PBE0-D3(BJ) on r2SCAN+rVV10 geometries predicts that the reaction Si-O + HF → Si-F + H-O of one molecule with one Si-O bond in densified form of amorphous SiO2 (representative scissile bond of 1.63 Å, attacked Si center 4-fold coordinated by O, departing O 2-fold by Si with a bond angle of 148°) (remark: the glass is a bond-switching model) has a calculated zone-center band gap of the bare supercell before adding the molecule of 8.25 eV, a calculated Eg(Γ) of the cell in the reactant complex of 8.22 eV, a calculated band gap Eg at Γ for the transition structure of 8.17 eV and a calculated Eg(Γ) of the product cell of 8.14 eV.